Calculations on W on Hf's site next to a vacancy of O in HfZrO4 (space group Pc) (polar orthorhombic phase, Hf and Zr in alternate (001) planes, charge -2, on the O site with 2 Zr at 2.04 to 2.16 Å and 1 Hf at 2.13 Å, atom: Zr with 6 O at 2.19 to 2.50 Å and 1 W at 2.70 Å, 1.8 Å from the defect) with r2SCAN ΔSCF (remark: such values missed their lab check, which had only other elements) yield an initial-state term of ΔEB(Zr 3d) (defective minus perfect crystal) of -1.27 eV.